Simulation summary

1. Sr2Sn4Sb3As [Cm]: AM05 volume 31.0 Å³/atom
2. SrCaS2 [P4/mmm], -1.5% biaxial strain parallel to (001): PET-MAD-S 1.6 (machine-learned potential) volume 24.9 Å³/atom
3. PtPd3 [I4/mmm]: r2SCAN meta-GGA volume 15.0 Å³/atom
4. HfNb2Ru3 [P4/mmm]: HSEsol volume 15.6 Å³/atom